DFT results

GGA-PBEsol run on Y2Sc2GaN5 (space group R-3m), neutral Y vacancy, 30-atom cell, from the pure elements finished: energy of formation = 8.65 eV
GGA-PBEsol run on AuBi2Te (space group R-3m), neutral Te vacancy, 28-atom cell finished: density of states within about 0.4 eV of the Fermi energy = 0.521 states/eV per atom
GGA-PBEsol run on GdCoC (space group P42/mmc), B substituting for C, 1 in 8 (remark: doubtful) finished: lattice parameter a = 3.608 Å, lattice parameter c = 6.960 Å, mean dopant–neighbour distance over the 2 closest atoms = 1.844 Å, volumetric strain based on volume per atom = 1.152 %
MS0 run on Sc3Ga (space group P6_3/mmc), (10-10) face, 10.7 Å slab finished: work function Φ = 3.23 eV
LAK run on ThOI2 (space group R3m), neutral Vac_I (site 2 of 2), simulation box of 28 atoms finished: calculated largest eigenvalue gap in the neighborhood of the Fermi level = 2.141 eV, calculated highest occupied to lowest unoccupied eigenvalue gap = 0.000 eV
r²SCAN run on Mg3Nb6O11 (space group P-3m1), Cr_Mg (6-fold site), 1/6 substitution finished: lattice parameter a = 6.054 Å, lattice parameter c = 7.436 Å, mean dopant–neighbour distance over the 6 closest atoms = 2.013 Å, volumetric strain based on volume per atom = -0.260 %
HSE12 run on LuScTl2Se4 (space group P2/m) finished: calculated E_g = 1.40 eV
r²SCAN run on Ba2SrSn2Sb4 (space group C2/m), (010) surface, 5.3 Å film finished: mean nearest-neighbour (NN) spacing = 3.083 Å, distance between the top and bottom atomic planes of the slab = 3.209 Å, minimum atomic pair distance r_min = 2.851 Å
r2SCAN+rVV10 run on TiMo2Al8 (space group Cm), Fe_Mo (next to 12 Al), 1/10 substitution (remark: doubtful: it includes the strain energy of another functional's geometry) finished: substitution energy E_sub = 1.06 eV
r²SCAN run on Ca2Ga2O5 (space group Ima2), Zr substituting for Ga (4-fold site), 1 in 8 finished: lattice parameter a = 14.95 Å, b = 5.569 Å, lattice parameter c = 5.393 Å, mean dopant–neighbour distance over the 4 closest atoms = 1.973 Å, volumetric strain based on volume per atom = 3.284 %
r2SCAN+rVV10 run on SrPd2Ge2 (space group I4/mmm), (100) surface, 8.7 Å film finished: work function Φ = 3.93 eV
GGA-PBEsol run on YMn2GeSi, (100)-oriented slab, ~8 Å thick, outermost Mn replaced by Re finished: density of states within about 0.2 eV of the Fermi energy = 0.834 states/eV per atom
GGA-PBEsol run on Rb2Li4Ac2Bi3Sb (space group Cm) (remark: doubtful) finished: mean high-frequency relative permittivity = 11.27, long-wavelength refractive index n_∞ averaged over polarisation directions = 3.357
DFT-LDA run on CdHg3ZnTe5 (space group R3m), (11-20) face, 6.8 Å slab finished: calculated E_g = 1.13 eV
r²SCAN run on Y2Cu2Ga (space group Cmmm), (110) face, 7.7 Å slab finished: density of states within about 0.2 eV of the Fermi energy = 0.631 states/eV per atom
SCAN+rVV10 run on rhombohedral perovskite lanthanum aluminate, As_O, 1/24 substitution finished: net spin magnetic moment per cell = 1 μB, largest local spin magnetic moment μ_spin = 0.324 μB
OFR2 run on Ti2RuFe2IrGa2 (space group P-4m2) finished: magnetization M = 0.07 μB/atom
HSE run on Pd3Au2Al (space group Cmmm), (010) face, 18.6 Å slab (remark: doubtful: it includes the strain energy of another functional's geometry) finished: γ_surf = 1.41 J/m2
GGA-PBEsol run on Sc6NiGa2 (space group P-62m), neutral Vac_Ga, simulation box of 27 atoms finished: density of states within about 0.4 eV of the Fermi energy = 1.315 states/eV per atom, spin polarization near the Fermi level = 4.97 %, net spin magnetic moment per cell = 6.501 μB, largest local spin magnetic moment μ_spin = 0.283 μB
r²SCAN run on Au3Ag12Cu (space group P4/mmm), Ni_Au (site 1 of 2), 1/6 substitution finished: substitution energy E_sub = 1.20 eV
r²SCAN run on Pt3Ge2 (space group Cmcm), Sc_Ge (7-fold site), 1/12 substitution finished: density of states within about 0.4 eV of the Fermi energy = 0.372 states/eV per atom
PBEsol+D3 run on chalcopyrite zinc germanium arsenide finished: heat of formation = -0.14 eV/atom [experiment: formation enthalpy -73.2 kJ/mol]
r2SCAN+D3(BJ) run on GaAl2PAs2 (space group Immm), (001) face, 5.7 Å slab finished: density of states within about 0.2 eV of the Fermi energy = 0.454 states/eV per atom
DFT-LDA run on BaIr2As2 (space group I4/mmm), (100) face, 8.1 Å slab finished: density of states within about 0.2 eV of the Fermi energy = 0.341 states/eV per atom